[MS0] In3B2As5 in Imm2: atomic volume = 21.6 Å³ per atom